Calculated properties

DFT (r2SCAN) run on vacant O site in amorphous InGaZnO₄, 168-atom cell, configuration 4 (remark: a learned potential made the glass; not checked against measurements; the RPA puts such levels lower in energy) finished: E_CBM − ε(+2/0), each charge state in its own ground-state site = -0.43 eV
DFT (r2SCAN) run on substitutional fluorine impurity (F_O) in amorphous In-Ga-Zn-O of composition In:Ga:Zn = 2:1:3, O site originally coordinated by Ga (1.78 Å) and two Zn (1.88 and 1.97 Å) (remark: a learned potential made the glass; not checked against measurements; one site in one model; in a larger cell the conduction band may take its electrons) finished: (-/+) level's depth below the conduction band minimum = -0.87 eV
hybrid DFT (HSE06) run on N on O's site in amorphous Ga-Zn oxide (Ga:Zn = 2:1), at an O site originally bonded to Ga at 1.83 Å, Ga at 1.94 Å, Zn at 2.09 Å (remark: a learned potential made the glass; not checked against measurements, and a related check on crystals missed; a single hole may be bound too weakly; one site in one model) finished: (-/0) level's depth below the conduction band minimum = 1.41 eV, (-/0) level relative to the valence band maximum = 1.90 eV
hybrid DFT (HSE06) run on interstitial O₂ in amorphous InGaZnO_x (In:Ga:Zn = 10:1:1), averaged over void-adjacent sites (remark: a learned potential made the glass; not checked against measurements, and a related check on crystals missed) finished: (2-/0) level's depth below the conduction band minimum = 0.36 eV, (-/0) level's depth below the conduction band minimum = 0.44 eV, (2-/-) level's depth below the conduction band minimum = 0.36 eV
HISS run on O-site N in amorphous Ga-Zn mixed oxide ([Ga]:[Zn] = 1:2), O site with Ga–O = 1.92 Å and Zn–O = 1.96, 1.99, 2.09 Å before defect formation (remark: a learned potential made the glass; not checked against measurements, and a related check on crystals missed; a single hole may be bound too weakly; one site in one model) finished: (0/+) level's depth below the conduction band minimum = 1.61 eV, (-/0) level's depth below the conduction band minimum = 1.98 eV, (0/+) level relative to the valence band maximum = 1.84 eV, (-/0) level relative to the valence band maximum = 1.47 eV
HISS run on O-site N in amorphous In-Zn mixed oxide ([In]:[Zn] = 2:1), on a fourfold-coordinated O site with Zn (1.94, 2.03 Å) and In (2.19, 2.20 Å) neighbors in the defect-free host (remark: a learned potential made the glass; not checked against measurements, and a related check on crystals missed; one site in one model) finished: (-/+) level's depth below the conduction band minimum = 0.97 eV, (-/+) level relative to the valence band maximum = 1.81 eV
hybrid DFT (HSE06) run on (O₂)_i in a-InGaO (In:Ga = 1:2), adjacent to a void, where the charge 0 state is a triplet O₂ molecule with no metal bound to either O (remark: a learned potential made the glass; not checked against measurements, and a related check on crystals missed; one site in one model) finished: (-/0) level's depth below the conduction band minimum = 1.14 eV
hybrid DFT (HSE06) run on hole-induced peroxide defect in amorphous Ga₂O₃ (self-trapped holes, net charge +2), on atoms within a few angstroms of one oxygen site at the valence band top, originally bonded to gallium atoms at 1.78, 1.92 and 1.94 Å (remark: a learned potential made the glass; not checked against measurements, and a related check on crystals missed; one site in one model) finished: (0/2+) level's depth below the conduction band minimum = 2.23 eV, (0/2+) level relative to the valence band maximum = 1.34 eV